Compound, Space group, Theory, Result
As2NSr4, "I4/mmm, tetragonal", r2SCAN+rVV10, 4d-projected local density of states at the Fermi level per eV per strontium atom 0.13; 4s-projected local density of states at the Fermi level per eV per arsenic atom 0.003; 4p-projected local density of states at the Fermi level per eV per arsenic atom 0.93; 2p-projected local density of states at the Fermi level per eV per nitrogen atom 0.85
CSiV2, "P63/mmc, hexagonal", r2SCAN, real permittivity ε′ at 633 nm 0.93; ε_2 at 633 nm 19